DFT results

According to r2SCAN, rhombohedral Tb5Zn4Tl [R-3m] (remark: 4f moments left out) has a magnetization M of 0.1 μB/atom.
At the r2SCAN+rVV10 level, orthorhombic La5RuSn2 [Pbam] shows a magnetization M of 0.0 μB/atom.